Computed values

| crystal | space group | case | method | remark | result |
|---|---|---|---|---|---|
| IrSi | Pnma | Ni migration by the vacancy mechanism, on Si's site, paired with a vacancy of Si, axes b < a < c | PBEsol on r2SCAN geometries | not checked against measurements | solute–vacancy binding enthalpy at 0 K (positive when the pair is bound) 0.16 eV |
| Ru (ruthenium metal) | P63/mmc | Mn impurity on the (0001) surface, unreconstructed vicinal (01-19), alternating A/B steps, avg. terrace width 10.5 Å, Mn site: step-attached adatom at close-packed A step (square microfacet), step coverage: 1 Mn/8.1 Å | PBEsol | converged only to about 0.04 eV | work-function shift Δφ with respect to the clean surface -0.07 eV |
| amorphous InGaZnO4 | - | nearest metal to an H on metal at interstitial H (charge -1) | r2SCAN ΔSCF | not checked against measurements; a learned potential made the glass; without the cell's charged background, about 0.2 eV higher per unit of positive charge; some sites include a lasting rearrangement of the glass; most sites probably have a lower form | site-averaged In 3d CLS (17 In sites, site BE minus mean In BE in the defect-free film) -0.05 eV; minimum In 3d core-level binding-energy shift over 17 In sites (relative to the In mean in the defect-free film) -0.51 eV; XPS binding-energy shift of In 3d from the indium average in the defect-free film (highest value among 17 sites where the probed atom is In) 0.24 eV; In 3d core-level binding energy shift relative to the In average in the defect-free film, averaged over the 9 sites bonded to 4 O and 1 H 0.03 eV; site-averaged Zn 2p CLS (31 Zn sites, site BE minus mean Zn BE in the defect-free film) -0.04 eV |
| hydroxylated monoclinic HfO2(-111), with 2.3 terminal OH and 2.3 bridging OH per nm² | - | recoil ejection of O from the surface, kick along the outward normal to the O atom, which has 3 O-Hf bonds to the surface and lies 1.75 Å below the highest atom, 1.31 nm² cell at 0 K, one trajectory after a recoil of 10.97 eV | r2SCAN molecular dynamics | - | surface-normal KE of O (t = 54.88 fs) 1.35 eV; surface-normal KE of O (t = 66.88 fs) 1.18 eV |
| binding of neutral C4H7NO4 to [Zr(OH)4(H2O)2] in water yielding [Zr(C4H5NO4)(OH)2(H2O)2] and 2 H2O | - | ligand, in any protonation state: L-aspartate | ωB97M-V/C-PCM//B3LYP-D4 with no outer waters | not checked against measurements, and ωB97M-V/SMD's mean absolute error on binding constants is 9.3 log units | decadic logarithm of K_eq at 25 °C 9.2 |
| Ti2N (dititanium nitride) | P42/mnm | bromine in an interstitial position, HBr and H2 partial pressures of 1 bar each, compound formation neglected | PBEsol on rescaled r2SCAN geometries | not checked against measurements | log10 of the bromine solubility (atoms per host atom) at 100 °C -60.3; log10 of the bromine solubility (atoms per host atom) at 400 °C -35.7; log10 of the bromine solubility (atoms per host atom) at 800 °C -24.2 |
| HfB2 (hafnium diboride) | P6/mmm | calcium diffusion via vacancies, replacing hafnium, with a hafnium-site vacancy as its partner | RPBE on r2SCAN geometries | not checked against measurements; may not be converged with the cell's size | solute–vacancy binding enthalpy at 0 K (positive when the pair is bound) -0.33 eV |
| monoclinic zirconium oxide | P21/c | substitutional tungsten on the zirconium site, charge -1, spin 3/2, about C1 symmetry, nucleus: O with 3 Zr at 2.13 to 2.28 Å and 1 W at 2.20 Å, 2.2 Å from the atom with the most spin | DD-PBE0 on HSE06 geometries | - | Fermi contact hyperfine coupling a_iso of ¹⁷O -2.69 MHz; uniaxial hyperfine constant b of the oxygen-17 nucleus (A∥ = a + 2b) 1.54 MHz; ¹⁷O NQCC -1.09 MHz; local spin population from Voronoi analysis 0.079 electrons |